r2SCAN run on alpha-Sn4Ir, T = 300 K (remark: metallic, and in good metals electrons carry most of the heat; the lattice part leaves out scattering by electrons, so may be too high) finished: lattice thermal conductivity κL in the a direction = 2.8 W/(m K), lattice thermal conductivity along the b axis = 2.8 W/(m K), lattice thermal conductivity along the c axis = 3.3 W/(m K)